Simulation summary

| Compound | Symmetry | Case | measured | Method | Theoretical smallest direct gap [eV] |
|---|---|---|---|---|---|
| LaYAl$_{2}$O$_{6}$ | Imm2, No. 44 | - | - | PBEsol | 4.104 |
| SnHfSSe$_{3}$ | P3m1, No. 156 | - | - | PBE0 | 2.377 |
| zinc-blende CdS | - | +3% biaxial strain in (111), no Poisson relaxation | unstrained CdS (sphalerite, F-43m): band gap 2.42 eV (298 K) | HSE06@PBE | 1.670 |
| h-ScN | P6$_{3}$/mmc, No. 194 | - | ScN (rock-salt, Fm-3m): smallest direct gap 2.1 eV | GW (G0W0@PBE) | 2.228 |